Calculated properties

Formula & Case & Functional & Remark & Sc 2p3/2 binding energy (referenced to the vacuum level, calibrated to one measured line) [eV] \\
\hline
gaseous tris(cyclopentadienyl)scandium (ScCp3) & Sc atom (bonded to 15 C), isolated molecule & RPBE ΔSCF on r2SCAN+rVV10 geometries & its lab check passed, but lacked some of these elements; its calibration, in a metal, may not carry over; less sure for a transition metal in a compound & 405.54 \\